AlAs:Mg (F-43m, N_Mg = 3.4×10²⁰ cm⁻³, 1.56% of Al sites), neutral dopants on a regular lattice, r2SCAN cell of the dopant-free crystal, SOC off by TASK on r2SCAN geometries (remark: not checked against measurements) → εv − εF for the undoped host with a jellium background at matched hole concentration 0.091 eV
ZnTe:N (F-43m, N_N = 2.8×10²⁰ cm⁻³, 1.56% of Te sites), regular array of uncharged dopant atoms, r2SCAN+rVV10-optimized cell of the undoped host, spin-orbit effects omitted by r2SCAN (remark: not checked against measurements) → εv − εF for the undoped host with a jellium background at matched hole concentration 0.102 eV
bulk ZnSe (F-43m) in which N substitutes for 6.25% of the Se (N_N = 1.4×10²¹ cm⁻³), neutral dopants on a regular lattice, r2SCAN cell of the dopant-free crystal, SOC off by r2SCAN (remark: not checked against measurements) → VBM position above EF 0.205 eV, height of the conduction-band minimum (CBM) above the Fermi energy 1.807 eV
Sb-substituted 2H-MoSe2 (P63/mmc, 6.25% of the Se sublattice, 2.0×10²¹ dopants/cm³), ordered uncharged dopants in a bulk layered crystal, r2SCAN+rVV10-optimized lattice of the undoped material, spin-orbit effects ignored by LAK on r2SCAN+rVV10 geometries (remark: not checked against measurements; the sampled k-points may miss some valleys) → εv − εF for the undoped host with a jellium background at matched hole concentration 0.471 eV
bulk AlAs (F-43m) in which Cd substitutes for 6.25% of the Al (N_Cd = 1.4×10²¹ cm⁻³), neutral dopants on a regular lattice, r2SCAN cell of the dopant-free crystal, SOC off by LAK on r2SCAN geometries (remark: not checked against measurements) → εv − εF for the undoped host with a jellium background at matched hole concentration 0.230 eV
vanadium-doped 2H-WSe2 (P63/mmc) at a doping concentration of 2.0×10²¹ cm⁻³ (12.5% of W sites), ordered uncharged dopants in a bulk layered crystal, r2SCAN+rVV10-optimized lattice of the undoped material, spin-orbit effects ignored by TASK on r2SCAN+rVV10 geometries (remark: not checked against measurements) → EF depth below EV (undoped host in the RBA, same hole density p) 0.460 eV, g(EF) of the undoped host in the rigid-band model at equal hole concentration 1.1e+22 per eV per cm³
magnesium-doped GaAlAs2 (P-4m2) with [Mg_Ga] = 1.4×10²¹ cm⁻³ (12.5% of that sublattice), periodically doped ordered alloy, neutral impurities, r2SCAN cell parameters from before doping, excluding SOC by LAK on r2SCAN geometries (remark: not checked against measurements) → EF depth below EV (undoped host in the RBA, same hole density p) 0.285 eV, g(EF) of the undoped host in the rigid-band model at equal hole concentration 7.7e+21 per eV per cm³
hexagonal 2H-MoSe2 (P63/mmc) with Mo sites 4.17% occupied by Zr (6.7×10²⁰ dopants/cm³), ordered uncharged dopants in a bulk layered crystal, r2SCAN+rVV10-optimized lattice of the undoped material, spin-orbit effects ignored by LAK on r2SCAN+rVV10 geometries (remark: not checked against measurements) → EF depth below EV (undoped host in the RBA, same hole density p) 0.402 eV, g(EF) of the undoped host in the rigid-band model at equal hole concentration 8.9e+21 per eV per cm³
SiGe:V (F-43m, N_V = 7.3×10²⁰ cm⁻³, 3.12% of Ge sites), periodically doped ordered alloy, neutral impurities, r2SCAN cell parameters from before doping, excluding SOC by TASK on r2SCAN geometries (remark: not checked against measurements) → EF depth below EV (undoped host in the RBA, same hole density p) 0.329 eV, g(EF) of the undoped host in the rigid-band model at equal hole concentration 3.6e+21 per eV per cm³
InP:Hg (F-43m, N_Hg = 6.1×10²⁰ cm⁻³, 3.12% of In sites), regular array of uncharged dopant atoms, r2SCAN+rVV10-optimized cell of the undoped host, spin-orbit effects omitted by TASK on r2SCAN geometries (remark: not checked against measurements) → εv − εF for the undoped host with a jellium background at matched hole concentration 0.182 eV
Si3Ge (space group P-4m2) in which Zn replaces 2.08% of the Si atoms (7.5×10²⁰ cm⁻³), ordered (non-random) alloy, ordered array of neutral dopants, site adjacent to 2 Si and 2 Ge atoms, undoped-host r2SCAN cell, site point group C2v, SOC off by TASK on r2SCAN geometries (remark: not checked against measurements; another form is close in energy, and other methods may prefer it; the Fermi level is uncertain) → VBM position above EF 0.392 eV, height of the conduction-band minimum (CBM) above the Fermi energy 0.977 eV
hexagonal 2H-MoTe2 (P63/mmc) with Mo sites 2% occupied by Ta (2.6×10²⁰ dopants/cm³), ordered uncharged dopants in a bulk layered crystal, r2SCAN+rVV10-optimized lattice of the undoped material, spin-orbit effects ignored by LAK on r2SCAN+rVV10 geometries (remark: not checked against measurements) → EF depth below EV (undoped host in the RBA, same hole density p) 0.081 eV, g(EF) of the undoped host in the rigid-band model at equal hole concentration 5.9e+21 per eV per cm³